Calculated properties

Al$_3$Sc (scandium trialuminide), (243) face, L12 structure, unreconstructed, vicinal to (111), second lowest-energy edge termination in PBEsol at midway chemical potentials, whose least coordinated atom is Al with 6 neighbours, with 0.33 fewer Sc atoms per period than the crystal and its terraces would have by LDA on rescaled PBEsol geometries (remark: not checked against measurements) -> work function 4.50 eV